First-principles data

Co2MnSi(111) (Fm-3m) on a MgBr2(0001) (P-3m1) substrate | r2SCAN+rVV10 | shortest film–substrate distance 3.78 Å
Al(110) (Fm-3m) on a BaSiF6(11-20) (R-3m) substrate | r2SCAN+rVV10 | shortest film–substrate distance 2.25 Å | interface dipole 0.793 eV
Sc2C(0001) (P-3m1) on a CaS(100) (Fm-3m) substrate | r2SCAN+rVV10 | shortest film–substrate distance 2.78 Å | interface dipole 2.07 eV
Au(110) (Fm-3m) on a Sr2Ta2O7(010) (Cmcm) substrate | r2SCAN+rVV10 | shortest film–substrate distance 2.53 Å | interface dipole 0.575 eV
Co2FeAl(110) (Fm-3m) on a LaInO3(100) (Pnma) substrate | r2SCAN+rVV10 | shortest film–substrate distance 1.86 Å | interface dipole 1.13 eV
CuAu3(100) (Pm-3m) on a MgO(100) (Fm-3m) substrate | r2SCAN+rVV10 | shortest film–substrate distance 2.03 Å | interface dipole 1.69 eV
Fe(110) (Im-3m) on a Ge3N4(10-10) (P31c) substrate | r2SCAN+rVV10 | shortest film–substrate distance 2.00 Å | interface dipole 0.623 eV
PtSn(10-10) (P63/mmc) on a 4H SiC(11-20) substrate | r2SCAN+rVV10 | shortest film–substrate distance 2.14 Å | interface dipole -0.583 eV
R-3m RbErO2(10-14) on Fd-3m C(110) | r2SCAN+rVV10 | shortest film–substrate distance 1.45 Å
Fm-3m Ir(111) on I-42d AgAlSe2(101) | r2SCAN+rVV10 | shortest film–substrate distance 2.36 Å | interface dipole 0.732 eV
RuAl(100) (Pm-3m) on a GaN(100) (F-43m) substrate | r2SCAN+rVV10 | shortest film–substrate distance 1.93 Å | interface dipole -2.83 eV
Mo2N(101) (I41/amd) on an InF3(01-12) (R-3c) substrate | r2SCAN+rVV10 | shortest film–substrate distance 2.12 Å | interface dipole -1.32 eV